1. Cd2SSe [P4/mmm]: revPBE (remark: doubtful) electronic DOS in a window of about ±0.2 eV centered on the Fermi energy 0.081 states/eV per atom
2. HfTiAs2Br2 [Pm, No. 6], ultrathin sheet, 2 layers thick: HSEsol (remark: doubtful) EA 3.61 eV
3. Zr4Ge3Sn [P3m1, No. 156], Sb on the Ge site (next to 3 Sn and 3 Zr), +2.4% biaxial strain in the (0001) plane (indexed on the ordered cell), 16.7% Sb doping: LDA electronic DOS in a window of about ±0.4 eV centered on the Fermi energy 0.794 states/eV per atom
4. (001) rocksalt rubidium chloride surface [Fm-3m, No. 225], slab thickness = 13.1 Å: LDA calculated lowest direct bandgap 4.552 eV [experiment: bulk RbCl (rocksalt, Fm-3m): band gap 8.2 eV (80 K, direct, Γ15(3/2)-Γ1 interband threshold, optical absorption)]